Compound; System; Theory; Remark; Ru-N distance in the transition state (breaking bond) [Å]; Magnitude of the transition state's imaginary frequency (rigid slab) [cm-1]; Net Bader charge on the adsorbate in the transition state [e]; Zero-point correction to the forward barrier [eV]
the reaction Ru(Me-amd)2(CO)2* → Ru(Me-amd)(CO)2* + Me-amd* on Ru(10-15) precovered with 5.9 NH per nm²; 1.69 nm² cell, Me-amd: N,N'-dimethylacetamidinate; rev-vdW-DF2; "the layer rearranges into a higher form than its reference, and a lower one may exist; the search may have missed a lower arrangement of the layer"; 2.63; 78; -1.05; 0.04